Task: estimate the DFT (r2SCAN) result for MnGa12 (Im-3, #204).
Answer: density of states within about 0.4 eV of the Fermi level 0.378 states/eV per atom, spin polarisation near the Fermi level -10.54 % and largest spin moment on one atom 3.396 μB

Q: What does DFT (PBEsol) give for Au_Co in Ni2In-type MnCoGe (1 in 12)?
A: The density of states within about 0.4 eV of the Fermi level is 0.772 states/eV per atom, the spin polarisation near the Fermi level is -12.31 % and the largest spin moment on one atom is 2.728 μB.

Q: What does DFT (PBEsol) give for Mg2TiIr5B2 (P4/mbm, #127) (remark: doubtful)?
A: The density of states within about 0.4 eV of the Fermi level is 0.233 states/eV per atom.

Task: estimate the DFT (r2SCAN) result for YRh4CuGa2 (P4/mmm, #123).
Answer: density of states within about 0.4 eV of the Fermi level 0.479 states/eV per atom

Task: estimate the AM05 result for NiAgCu2 (P4/mmm).
Answer: density of states within about 0.4 eV of the Fermi level 0.721 states/eV per atom

Q: What does DFT (r2SCAN) give for Zn2SnAs3 (Cc)?
A: The density of states within about 0.4 eV of the Fermi level is 0.382 states/eV per atom.

Q: What does hybrid DFT (HSE06) give for HfTa5W6 (Immm, #71)?
A: The density of states within about 0.4 eV of the Fermi level is 0.750 states/eV per atom.

Q: What does DFT (PBEsol) give for Si_Al (4-fold site) in Ba4CaInAl5 (P-6m2, #187) (1 in 20)?
A: The density of states within about 0.4 eV of the Fermi level is 0.611 states/eV per atom.

Task: estimate the DFT (PBEsol) result for Sr_Ru in ruthenium dioxide (P4_2/mnm, #136) (1 in 8).
Answer: density of states within about 0.4 eV of the Fermi level 0.586 states/eV per atom

Task: estimate the vdW-DF result for neutral C_i in Ag2CuAl (P2/m, #10) (32-atom cell).
Answer: density of states within about 0.4 eV of the Fermi level 0.270 states/eV per atom

Q: What does DFT (r2SCAN) give for neutral V_W in A15 W3Si (Pm-3n, #223) (32-atom cell)?
A: The density of states within about 0.4 eV of the Fermi level is 0.422 states/eV per atom.

Task: estimate the hybrid DFT (HSE06) result for Cu_Pd in SrPdGe3 (I4mm, #107) (1 in 5).
Answer: density of states within about 0.4 eV of the Fermi level 0.273 states/eV per atom

Task: estimate the hybrid DFT (HSE06) result for La2InGe (Amm2, #38).
Answer: density of states within about 0.4 eV of the Fermi level 0.681 states/eV per atom

Q: What does rev-vdW-DF2 give for Au substituting for Ag in Pd2AgSe4 (I41/amd) (1 in 4)?
A: The density of states within about 0.4 eV of the Fermi level is 0.464 states/eV per atom.

Task: estimate the DFT (r2SCAN) result for Br substituting for Te (site 1 of 2) in La8PtAs3Te4 (R-3m) (1 in 8).
Answer: density of states within about 0.4 eV of the Fermi level 0.628 states/eV per atom

Q: What does hybrid DFT (HSE06) give for neutral V_Mg in MgZr3N (Pm-3m, #221) (35-atom cell)?
A: The density of states within about 0.4 eV of the Fermi level is 0.452 states/eV per atom.

Task: estimate the AM05 result for Pt6Al5In3Si (R3, #146).
Answer: density of states within about 0.4 eV of the Fermi level 0.194 states/eV per atom and energy of mixing from Pt6In8Si and Pt6Al8Si in the R-3 structure 44.21 meV/atom

Task: estimate the DFT (PBEsol) result for neutral Ba_Y in BaYZn2Ge2 (P6_3/mmc, #194) (36-atom cell).
Answer: density of states within about 0.4 eV of the Fermi level 0.525 states/eV per atom

Q: What does vdW-DF2 give for a neutral N interstitial in VNi2Al3 (P4/mmm) (24-atom cell)?
A: The density of states within about 0.4 eV of the Fermi level is 0.531 states/eV per atom.

Q: What does HLE17 give for Bi_Te in HfMoS2Te2 (P-6m2, #187) (12.5% Bi)?
A: The density of states within about 0.4 eV of the Fermi level is 0.527 states/eV per atom.

Task: estimate the r²SCAN+SOC result for Si_Ga in CaRh2GaGe (I4mm, #107) (1 in 5).
Answer: density of states within about 0.4 eV of the Fermi level 0.371 states/eV per atom

Q: What does DFT (PBEsol) give for neutral Te_i in La5Zn2Te (I4/mcm, #140) (32-atom cell)?
A: The density of states within about 0.4 eV of the Fermi level is 1.051 states/eV per atom.

Task: estimate the optB86b-vdW result for neutral V_Pd in HfRhPdSn (F-43m, #216) (32-atom cell).
Answer: density of states within about 0.4 eV of the Fermi level 0.612 states/eV per atom

Q: What does r²SCAN+SOC give for Pd2AgAuZn (Cmcm)?
A: The density of states within about 0.4 eV of the Fermi level is 0.254 states/eV per atom and the energy of mixing from Pd2Au2Zn and Pd2Ag2Zn in the I4/mmm structure is -20.26 meV/atom.